DFT results

Within PBEsol, Cs2FeGeTe4 in I-42m is found to have an average volume per atom of 35.6 Å³/atom.
Within PBEsol, RbScGeCl₆ in P312, No. 149 (under biaxial strain of -2.25% in the (101̄0) plane) is found to have an average volume per atom of 30.1 Å³/atom.
ZnAlAsS in R3m, No. 160 was studied in PET-MAD-S 1.6 (machine-learned potential), where its GH equals 37.53 GPa, its Young's modulus E in the Hill approximation equals 95.11 GPa, its elastic constant C11 equals 124.0 GPa, its elastic constant C12 equals 42.32 GPa, its elastic constant C13 equals 35.87 GPa and its elastic constant C33 equals 136.6 GPa.
Within HSE06, intermetallic BaSrAgBi in F4̄3m, No. 216 (under biaxial strain of +4.5% in the (111) plane) is found to have a cell length a of 8.444 angstrom, a ρ of 5.996 g/cm^3, a ⟨dNN⟩ of 3.463 angstrom, a minimum first-shell distance around Ag of 3.428 angstrom, a longest Ag–neighbour distance in the first coordination sphere of 3.730 angstrom and a strain perpendicular to the (111) plane of -2.530 %.
intermetallic ScMgAu₂ in P4/mmm, No. 123 was studied in PBEsol, where its bulk resistivity at room temperature equals 13.2 micro-ohm cm.
ZnIn2Se4 in P-42m (+1% biaxial strain in the (001) plane) was studied in r2SCAN+D4, where its E_strained − E_unstrained equals 0.875 meV per atom and its average in-plane normal stress (+ tensile, − compressive) equals 0.512 GPa.
Within vdW-DF3-opt1, the strontium silver selenide SrAg₂Se₂ in P3̄m1, No. 164 is found to have a lowest optical phonon frequency at Γ (imaginary shown as negative) of 54.60 cm⁻¹.
ordered PtSe₁.₂Te₀.₈ in P3m1, No. 156 was studied in LDA, where its density of electronic states g(E) within roughly 0.4 eV on either side of the Fermi level equals 0.347 states/eV per atom.
intermetallic Mg₂YFe₂ in I4/mmm, No. 139 was studied in r2SCAN, where its average volume per atom equals 19.8 Å³/atom.
wurtzite GaSb in P63mc was studied in WC, where its average volume per atom equals 28.5 Å³/atom.
Within optPBE-vdW, Cs₃AuIBr in Imm2, No. 44 is found to have an enthalpy of mixing ΔH_mix from the Immm end members Cs₃AuI₂ and Cs₃AuBr₂ of 3.638 meV per atom.
Within MS-B86bl, manganese metal (Mn) in R3̄m, No. 166 (under biaxial strain of +1% in the (0001) plane) is found to have a density of electronic states g(E) within roughly 0.2 eV on either side of the Fermi level of 1.322 states/eV per atom, a mean Fermi speed of 2.877 10⁵ m/s, an E_strained − E_unstrained of 2.769 meV per atom and an average in-plane normal stress (+ tensile, − compressive) of 5.307 GPa.
Ba10SbP7 in C2 was studied in PET-OMAD-S (machine-learned potential), where its GH equals 14.65 GPa, its Young's modulus E in the Hill approximation equals 38.29 GPa, its maximum zone-centre vibrational frequency of the computational cell equals 358.4 cm⁻¹, its enthalpy of mixing ΔH_mix from the Cmce end members Ba₅P₄ and Ba₅Sb₄ equals 14.41 meV per atom, its Hill-averaged Poisson ratio equals 0.306 and its longitudinal wave speed cL in a polycrystal equals 3.291 km s⁻¹.
the tin carbide Sn₂C in Fm3̄m, No. 225 was studied in HSE06, where its lowest optical phonon frequency at Γ (imaginary shown as negative) equals -119.5 cm⁻¹.
B₂AsP in Cm, No. 8 was studied in r2SCAN, where its calculated band gap equals 1.24 eV.
Within PBEsol, intermetallic Ca₂MgRu₂ in Immm, No. 71 is found to have a lowest optical phonon frequency at Γ (imaginary shown as negative) of 81.56 cm⁻¹.